Computed values

- sinoite (disilicon dinitride oxide), complex of fluorine substituting for oxygen and phosphorus substituting for silicon, charge -2, C1 symmetry: RPBE at r2SCAN's lattice F-Si bond distance at the defect site 1.593 Å
- Si(111), with one CH3 on each top Si atom, F atom (bonded to Si of the surface) of reacted ClF3 (split into ClF (with no bond to the surface), CH3F (with CH3 from the slab, with no bond to the surface) and F (on Si)), coverage 0.87 per nm²: r2SCAN+rVV10 (remark: other products may be lower) F–Si bond length to the surface 1.64 Å, height above the topmost non-hydrogen atom of the adsorbate-free surface -0.4 Å